First-principles data

Within r2SCAN on HSE06 geometries, a vacancy of C in 3C-SiC (F-43m) (3C polytype, charge +1, spin 1/2, about Cs symmetry, nucleus: Si with 4 C at 1.87 to 1.88 Å, 4.5 Å from the atom with the most spin, mean of 4 alike) is found to have a Voronoi spin population of the atom of 0.004 electrons. Mn on Si's site in diamond cubic Si (Fd-3m) (charge +1, spin 1, about Td symmetry, nucleus: Si with 3 Si at 2.35 Å and 1 Mn at 2.49 Å, 2.49 Å from the atom with the most spin, mean of 4 alike) was studied in r2SCAN on HSE06 geometries (remark: may be spin-contaminated), where its Voronoi spin population of the atom equals -0.199 electrons. Within r2SCAN on HSE06 geometries, La on Hf's site in monoclinic HfO2 (P21/c) (charge 0, spin 1/2, about C1 symmetry, nucleus: La with 7 O at 2.24 to 2.44 Å, part of the defect, 2.36 Å from the atom with the most spin) is found to have a Voronoi spin population of the atom of 0.025 electrons. Within r2SCAN on HSE06 geometries, a nearest-neighbor Sn_Si–O_i pair in low quartz (silica) (charge +2, spin 1, about C1 symmetry, nucleus: Si with 4 O at 1.56 to 1.92 Å, 2.77 Å from the atom with the most spin) is found to have a Voronoi spin population of the atom of 0.020 electrons. The point defect Va_Zr in ordered Hf0.5Zr0.5O2 (Pc, monoclinic) (polar orthorhombic phase, Hf and Zr in alternate (001) planes, charge -1, spin 1/2, about C1 symmetry, nucleus: Hf with 7 O at 2.02 to 2.39 Å, 2.39 Å from the atom with the most spin) was studied in hybrid DFT (HSE06) (remark: the state is in doubt), where its Voronoi spin population of the atom equals 0.000 electrons and its atomic d spin population ρ_d (PAW sphere) equals -0.001 electrons. Within r2SCAN on HSE06 geometries, a nearest-neighbor P_Si–P_Si pair in beta-silicon nitride (charge +1, spin 1/2, about C1 symmetry, nucleus: Si with 4 N at 1.72 to 1.75 Å, 5.99 Å from the atom with the most spin) (remark: this charge is never the stable one) is found to have a Voronoi spin population of the atom of 0.009 electrons. The point defect Va_La in A-lanthanum oxide (charge -2, spin 1/2, about Cs symmetry, nucleus: La with 7 O at 2.29 to 2.93 Å, 4.86 Å from the atom with the most spin) was studied in r2SCAN on HSE06 geometries (remark: this charge is never the stable one; the state is in doubt), where its Voronoi spin population of the atom equals 0.012 electrons. A nearest-neighbor Va_In–Va_P pair in indium phosphide (InP) (charge +1, spin 1/2, about Cs symmetry, nucleus: In with 4 P at 2.54 to 2.57 Å, 2.56 Å from the atom with the most spin) was studied in r2SCAN on HSE06 geometries, where its Voronoi spin population of the atom equals -0.001 electrons. Within r2SCAN on HSE06 geometries, the point defect H_i in zinc-blende Si0.5Ge0.5 (F-43m, cubic) (an ordered alloy, charge 0, spin 1/2, about C3v symmetry, nucleus: Si with 4 Ge at 2.40 to 2.41 Å, 6.11 Å from the atom with the most spin, mean of 3 alike) (remark: this charge is never the stable one; probably depends on the cell's size; sensitive to the k-mesh) is found to have a Voronoi spin population of the atom of 0.009 electrons. Sn on In's site next to Zn on Ga's site in InGaZnO4 (P2/m) (Ga and Zn ordered in rows, charge +1, spin 1/2, on the In site with 6 O at a mean 2.19 Å, about Cs symmetry, nucleus: Sn with 6 O at 2.07 to 2.11 Å, part of the defect, 5.81 Å from the atom with the most spin) was studied in r2SCAN on HSE06 geometries, where its Voronoi spin population of the atom equals 0.000 electrons. Within hybrid DFT (HSE06), a nearest-neighbor N_O–Va_O pair in hafnon (hafnium silicate) (charge 0, spin 1/2, about Cs symmetry, nucleus: Hf with 7 O at 2.04 to 2.23 Å, 3.71 Å from the atom with the most spin) (remark: this charge is never the stable one) is found to have a Voronoi spin population of the atom of 0.113 electrons, a local s-channel spin population (PAW-sphere projection) of 0.001 electrons, a l = 1 component of the spin population in the atom's PAW sphere of 0.004 electrons and an atomic d spin population ρ_d (PAW sphere) of 0.040 electrons.